Computed values

Pt2NiCu3 in Cm was studied in LAK (remark: doubtful: the average over energy may be far from the value at the Fermi level itself, and can even change the other way), where its mean density of states in a window of roughly ±0.2 eV centred on EF equals 0.660 states/eV per atom.

VFeC in P3m1 (P = 2 GPa) was studied in PBE, where its mean density of states in a window of roughly ±0.2 eV centred on EF equals 0.936 states/eV per atom, its Fermi-surface average of vF equals 2.302 10⁵ m/s, its near-EF spin polarization equals 15.95 % and its largest local spin magnetic moment μ_spin equals 1.015 Bohr magnetons.